Computed values

Formula & Symmetry & Case & Theory & Remark & Result & expt. \\
\hline
GdLaPd4 & F-43m & - & PET-OMat-S (machine-learned potential) & - & lowest zone-center optical phonon frequency (negative if imaginary) 35.25 cm^-1 & - \\
TaTeSe & - & 2D form, fixed MoTeSe cell & MACE-MPA-0 (machine-learned potential) & - & lowest zone-center optical phonon frequency (negative if imaginary) 57.11 cm^-1 & - \\
orthorhombic V$_{2}$NbMoO$_{8}$ & Cmmm & - & PET-OMat-S (machine-learned potential) & doubtful: it relaxed to a cell whose proportions differ from the given one's by over 8% & lowest zone-center optical phonon frequency (negative if imaginary) -672.3 cm^-1 & - \\
rhombohedral YScGa$_{2}$O$_{6}$ & R3 & - & MACE-MPA-0 (machine-learned potential) & - & lowest zone-center optical phonon frequency (negative if imaginary) 137.1 cm^-1 & - \\
Al2NP & R3m & +0.75% biaxial strain in the (0001) plane & CHGNet 0.3.0 (machine-learned potential) & doubtful: it relaxed to a cell whose proportions differ from the given one's by over 8% & lowest zone-center optical phonon frequency (negative if imaginary) 113.4 cm^-1 & - \\
HfCrFe2 & P4/mmm & -1.2% uniaxial strain along [001] & DFT (PBEsol) & - & lowest zone-center optical phonon frequency (negative if imaginary) 105.9 cm^-1 & - \\
tetragonal CdHgSe$_{2}$ & P$\bar{4}$m2 & biaxial ε$_{∥}$ = -1%, (001) plane & Stillinger-Weber (force field) & - & lowest zone-center optical phonon frequency (negative if imaginary) 82.46 cm^-1 & - \\
rhombohedral WSTe & R3m & biaxial ε$_{∥}$ = -0.5%, (0001) plane & optB88-vdW & - & lowest zone-center optical phonon frequency (negative if imaginary) 147.9 cm^-1 & - \\
ThAu & Cmcm & - & MACE-MPA-0 (machine-learned potential) & - & lowest zone-center optical phonon frequency (negative if imaginary) 48.01 cm^-1 & - \\
rhombohedral ScInN$_{2}$ & R$\bar{3}$m & biaxial ε$_{∥}$ = -0.5%, (0001) plane & DFT (PBE) & - & lowest zone-center optical phonon frequency (negative if imaginary) 98.24 cm^-1; mean electronic dielectric constant ε$_{∞}$ 9.924; static refractive index n(0) averaged over directions 3.150 & - \\
rhombohedral HgZnTe$_{2}$ & R3m & biaxial ε$_{∥}$ = +1.2%, (11$\bar{2}$0) plane & DFT (PBE) & - & lowest zone-center optical phonon frequency (negative if imaginary) 29.03 cm^-1 & - \\
monoclinic La$_{3}$Ga$_{2}$Al$_{2}$Cl & Cm & - & MACE-MPA-0 (machine-learned potential) & - & lowest zone-center optical phonon frequency (negative if imaginary) 73.56 cm^-1 & - \\
orthorhombic MoAg & Cmmm & - & PET-OMAD-S (machine-learned potential) & - & lowest zone-center optical phonon frequency (negative if imaginary) 58.10 cm^-1 & - \\
tetragonal Li$_{2}$Hf$_{2}$O$_{5}$ & P4/mmm & - & DFT (LDA) & - & lowest zone-center optical phonon frequency (negative if imaginary) -203.5 cm^-1 & - \\
wurtzite AlP & - & biaxial ε$_{∥}$ = +1%, (0001) plane & MACE-MPA-0 (machine-learned potential) & - & lowest zone-center optical phonon frequency (negative if imaginary) 109.6 cm^-1 & - \\
Au & R-3m & - & DFT (PBEsol) & - & lowest zone-center optical phonon frequency (negative if imaginary) 35.26 cm^-1 & - \\
hexagonal InSbS$_{2}$ & P$\bar{6}$m2 & - & DFT (PBE) & - & lowest zone-center optical phonon frequency (negative if imaginary) -50.61 cm^-1 & - \\
tetragonal CaCrO$_{4}$ & I4$_{1}$/amd & biaxial ε$_{∥}$ = -0.75%, (001) plane & DFT (PBE) & - & lowest zone-center optical phonon frequency (negative if imaginary) 71.93 cm^-1; mean electronic dielectric constant ε$_{∞}$ 3.585; static refractive index n(0) averaged over directions 1.893; Δn (n$_{e}$ − n$_{o}$) 0.111 & - \\
rhombohedral Zn$_{6}$Bi$_{3}$As & R$\bar{3}$m & - & PET-MAD-S 1.6 (machine-learned potential) & - & lowest zone-center optical phonon frequency (negative if imaginary) -41.25 cm^-1 & - \\
orthorhombic In$_{3}$GaAs$_{3}$Bi & Amm2 & - & DFT (PBEsol) & - & lowest zone-center optical phonon frequency (negative if imaginary) 19.13 cm^-1 & - \\
rhombohedral SiC & R$\bar{3}$m & +1.6% [11$\bar{2}$0] uniaxial strain & SevenNet-l3i5 (machine-learned potential) & - & lowest zone-center optical phonon frequency (negative if imaginary) 231.7 cm^-1 & - \\
tetragonal WSi2 & I4/mmm & -1.5% biaxial strain in the (001) plane, other dimensions held & DFT (PBEsol) & - & lowest zone-center optical phonon frequency (negative if imaginary) 281.3 cm^-1 & - \\
tetragonal FePt$_{4}$Ni$_{3}$ & P4mm & - & EAM (force field) & - & lowest zone-center optical phonon frequency (negative if imaginary) 90.34 cm^-1 & - \\
orthorhombic TiSiO$_{4}$ & Cmmm & +2% [001] uniaxial strain & DFT (PBE) & - & lowest zone-center optical phonon frequency (negative if imaginary) 34.84 cm^-1 & - \\
cubic AlB$_{3}$P$_{4}$ & P$\bar{4}$3m & +0.5% [111] uniaxial strain & DFT (PBEsol) & - & lowest zone-center optical phonon frequency (negative if imaginary) 207.8 cm^-1 & - \\
anatase-type SnO$_{2}$ & I4$_{1}$/amd & biaxial ε$_{∥}$ = +1.2%, (001) plane & DFT (r2SCAN) & - & lowest zone-center optical phonon frequency (negative if imaginary) 150.6 cm^-1; mean electronic dielectric constant ε$_{∞}$ 3.809; static refractive index n(0) averaged over directions 1.952 & unstrained SnO2 (P42/mnm): refractive index 2 (at 589 nm); unstrained SnO2 (rutile, P42/mnm): electronic permittivity 4 (directional average) \\
GaN & - & -2.4% [1$\bar{1}$00] uniaxial strain & optB88-vdW & - & lowest zone-center optical phonon frequency (negative if imaginary) 127.7 cm^-1 & - \\
orthorhombic HfZr & Cmmm & - & PET-OMAD-S (machine-learned potential) & - & lowest zone-center optical phonon frequency (negative if imaginary) -66.04 cm^-1 & - \\
tetragonal Pb$_{2}$SnGe & P$\bar{4}$m2 & - & MACE-MPA-0 (machine-learned potential) & - & lowest zone-center optical phonon frequency (negative if imaginary) 23.24 cm^-1 & - \\
tetragonal SnGeO$_{2}$ & P4/nmm & biaxial ε$_{∥}$ = -1.5%, (001) plane & DFT (LDA) & - & lowest zone-center optical phonon frequency (negative if imaginary) 55.16 cm^-1 & - \\
stannite Cu$_{2}$CdSiTe$_{4}$ & - & - & DFT (PBEsol) & - & lowest zone-center optical phonon frequency (negative if imaginary) 41.86 cm^-1 & - \\
tetragonal GaAl$_{2}$Sb$_{3}$ & I$\bar{4}$m2 & +1% [001] uniaxial strain & DFT (PBEsol) & - & lowest zone-center optical phonon frequency (negative if imaginary) 53.19 cm^-1 & - \\